First-principles data

According to PBE, a (110)-oriented surface of TaNb3 in Fm-3m (9.4-Å-thick slab) has a surface energy of 2.14 J/m2.